Simulation summary

[HSE06 on r2SCAN geometries] InGaZnO4 with an amorphous structure, O atom (bonded to 2 In, 1 Ga and 1 Zn; 3.75 Å from the defect) at an O vacancy (charge +2; the missing O was bonded to 3 In and 1 Ga; nearest metals Ga at 2.2 Å, In at 2.2 Å, In at 2.3 Å, In at 2.6 Å and Ga at 3.4 Å) (remark: such values missed their lab check; a learned potential made the glass): ¹⁷O quadrupole coupling constant (C_Q) = 3.74 MHz